Crystal  Symmetry  System  Method  Remark  Result
Ga5BN6  P3m1  -  AM05  -  computed smallest direct gap 2.096 eV
As5AlN3P3  P3m1  -  PBEsol  without LO-TO splitting  highest zone-center phonon frequency 595 cm⁻¹
Ni2CuAl  I4/mmm  +0.5% (001) biaxial strain  PBEsol  without LO-TO splitting  highest zone-center phonon frequency 334 cm⁻¹
RuAlCl6  R-3m  -  PBEsol+SOC  not the ground state  largest spin moment on one atom 0.711 μB; largest orbital moment on one atom, in size 0.697 μB